First-principles data

Formula	Symmetry	System	Theory	Remark	Result
FeTi2S2Se2	C2/m, monoclinic	under 10 GPa	PBEsol	-	electronic density of states near the Fermi level (within about 0.2 eV) 0.467 states/eV per atom
AgF	Pm-3m, cubic	-	PBEsol	doubtful	electronic density of states near the Fermi level (within about 0.2 eV) 0.147 states/eV per atom
MnFe2	P-3m1, trigonal	-3% biaxial strain parallel to (0001), zero out-of-plane strain	r2SCAN	-	electronic density of states near the Fermi level (within about 0.2 eV) 0.828 states/eV per atom; spin polarization ratio near the Fermi energy 50.88 %; highest spin moment of any atom 2.361 μ_B
ReSSe	P-6m2, hexagonal	-	revPBE	-	electronic density of states near the Fermi level (within about 0.2 eV) 0.869 states/eV per atom
NbRu2Al	P4/mmm, tetragonal	uniaxial strain ε = +2.4% along [100]	r2SCAN	-	electronic density of states near the Fermi level (within about 0.2 eV) 0.281 states/eV per atom
ordered Sn0.5Ge0.5	P6_3mc, hexagonal	-	PBE+D3(BJ)	doubtful	electronic density of states near the Fermi level (within about 0.2 eV) 0.028 states/eV per atom
CuSe	F-43m, cubic	-	PBE	-	electronic density of states near the Fermi level (within about 0.2 eV) 0.842 states/eV per atom; mean carrier speed at the Fermi energy 5.089 10⁵ m/s
Hf2S2SeTe	P3m1	-	r2SCAN	-	electronic density of states near the Fermi level (within about 0.2 eV) 0.276 states/eV per atom
fluorite-type CoSi2	Fm-3m	+1.5% biaxial strain in the (001) plane, other dimensions held	r2SCAN	-	electronic density of states near the Fermi level (within about 0.2 eV) 0.343 states/eV per atom; mean carrier speed at the Fermi energy 7.581 10⁵ m/s
NbWMo	P3m1, trigonal	-2% (0001) biaxial strain	PBEsol	doubtful: the average over energy may be far from the value at the Fermi level itself, and can even change the other way	electronic density of states near the Fermi level (within about 0.2 eV) 0.487 states/eV per atom
ordered Hf0.5Ti0.5N	Pmmn, orthorhombic	+0.75% (001) biaxial strain	WC	-	electronic density of states near the Fermi level (within about 0.2 eV) 0.376 states/eV per atom
Pb2TiMnO6	P4/mmm	-	r2SCAN	-	electronic density of states near the Fermi level (within about 0.2 eV) 0.138 states/eV per atom; spin polarization ratio near the Fermi energy 69.40 %; highest spin moment of any atom 2.885 μ_B
AuSb2GaSe5	P3m1, trigonal	-	r²SCAN+rVV10	-	electronic density of states near the Fermi level (within about 0.2 eV) 0.200 states/eV per atom
Y2PdInSn4	P4/mmm	+3% uniaxial strain along [110]	PBE	-	electronic density of states near the Fermi level (within about 0.2 eV) 0.520 states/eV per atom; strain energy 3.654 meV atom⁻¹; σ (uniaxial, tension positive) 1.561 GPa
AgGaSSe	P3m1, trigonal	cell parameters taken from InGaSSe	PBE+D4	-	electronic density of states near the Fermi level (within about 0.2 eV) 0.713 states/eV per atom
In2GaSeS3	P3m1	at 1.5 GPa	r²SCAN+rVV10	-	electronic density of states near the Fermi level (within about 0.2 eV) 0.432 states/eV per atom